formula	theory	remark	reaction energy with each species adsorbed separately [eV]
the reaction Hf(NH)Cl* → HfCl* + NH* on Hf/N-terminated HfN(100)	optB88-vdW//rev-vdW-DF2	this method puts whole depositions too far uphill	2.32